Task: estimate the r²SCAN+SOC result for the (10-10) surface plane of Al6La2Zn3 (P-62m) (film thickness 6.7 Å).
Answer: WF 3.68 eV

Task: estimate the LDA result for a P substitutional on S (site 2 of 2) in Ag2GeRb2S4 (C2/c) (1 of 16 replaced).
Answer: net spin magnetisation per cell 1 μ_B and largest on-site spin moment 0.559 μ_B

Task: estimate the HSE06 result for the (100) surface plane of Pd2Si2Sr (I4/mmm) (film thickness 6.4 Å).
Answer: N(E) within ~0.2 eV of EF 0.355 states/eV per atom

Q: What does optB88-vdW give for As substituting for Sb in Hf3Sb (P1) (1 in 8)?
A: The N(E) within ~0.4 eV of EF is 0.653 states/eV per atom.

Task: estimate the DD-r²SCANH result for RaPtBr6 (R-3m).
Answer: calculated energy gap 2.45 eV

Q: What does r²SCAN+rVV10 give for a neutral Zr-site vacancy in PtS6SnZr (Cm) (calculated in a cell of 36 atoms)?
A: The mean outward displacement of first-shell atoms from the defect site is -0.215 Å and the largest displacement magnitude among host-lattice atoms is 1.083 Å.

Q: What does r²SCAN+SOC give for a Sn substitutional on In in In4PdZn (P4/mmm) (1 of 16 replaced) (remark: doubtful: it includes the strain energy of another functional's geometry)?
A: The substitution energy E_sub is 0.20 eV.

Q: What does MACE-MPA-0 (machine-learned potential) give for a neutral Pd-on-Bi antisite in Bi2Pd (Pa-3) (supercell size: 24 atoms, chemical potential limit: Bi-rich)?
A: The formation energy is 1.52 eV.

Task: estimate the HSE12 result for a neutral Pt-site vacancy (6-fold site) in La3Pt7Rh2 (C2/m) (calculated in a cell of 36 atoms).
Answer: N(E) within ~0.4 eV of EF 0.461 states/eV per atom

Task: estimate the HSE06 result for the (110) surface plane of ordered CdS0.5Se0.5 (I-42d) (film thickness 8.4 Å).
Answer: calculated direct band gap 2.414 eV

Task: estimate the r2SCAN result for a Hf substitutional on Zr (site 1 of 2) in C2SSbZr4 (P-6m2) (1 of 16 replaced).
Answer: N(E) within ~0.4 eV of EF 0.365 states/eV per atom

Q: What does HSE06 give for a Zn substitutional on Au (site 6 of 7) in Au13Cu2 (P-1) (1 of 26 replaced)?
A: The substitution energy E_sub is -0.62 eV.

Q: What does HSE06 give for Br4FrK2Rb (P2/m)?
A: The calculated energy gap is 5.22 eV.

Task: estimate the PET-OMat-S (machine-learned potential) result for Al3Co2Mn (P4/mmm).
Answer: formation energy per atom -0.50 eV atom⁻¹

Q: What does TM give for a neutral Sc vacancy in YSc2Pt9 (P4/mmm) (24-atom cell, from the pure elements) (remark: doubtful: it includes the strain energy of another functional's geometry)?
A: The formation energy is 5.84 eV.

Q: What does optB88-vdW give for O substituting for P (site 2 of 4) in In4GaP4Sb (Cm) (1 in 12)?
A: The calculated ε(lowest unoccupied) − ε(highest occupied) is 0.000 eV.

Q: What does SevenNet-0+D3(BJ) (machine-learned potential) give for the (001) surface of Mo3Zn2N (P4132) (6.7 Å film)?
A: The surface energy is 2.84 J/m².

Q: What does r2SCAN give for Au2CuPd2 (C2/m)?
A: The formation energy per atom is -0.11 eV atom⁻¹.

Q: What does WC give for AgAu2CuSn2 (Immm)?
A: The N(E) within ~0.2 eV of EF is 0.335 states/eV per atom.

Q: What does HSE06 give for an In substitutional on Ga (site 2 of 2) in hexagonal Ga2S3 (1 of 12 replaced)?
A: The calculated largest spacing between adjacent energy levels near the Fermi level is 2.802 eV and the calculated ε(lowest unoccupied) − ε(highest occupied) is 2.802 eV.
In experiments on undoped Ga2S3 (Cc), the band gap is 3.2 eV.

Q: What does LDA give for a neutral F interstitial in elpasolite-type F6FeK2Li (vs. pure elements, 30 atoms/cell) (remark: doubtful: it includes the strain energy of another functional's geometry)?
A: The formation energy is -0.09 eV.

Task: estimate the WC result for a Ge substitutional on Al in AlC2Ta (P3m1) (1 of 9 replaced) (remark: doubtful: it includes the strain energy of another functional's geometry).
Answer: substitution energy E_sub 1.76 eV

Q: What does r2SCAN give for LiO6Ti3 (R3)?
A: The lattice parameter a is 5.046 Å and the c lattice constant is 13.67 Å.

Task: estimate the HSE06 result for a Hg substitutional on In (site 4 of 4) in Ca2In9La (P4/mmm) (1 of 18 replaced).
Answer: N(E) within ~0.4 eV of EF 0.419 states/eV per atom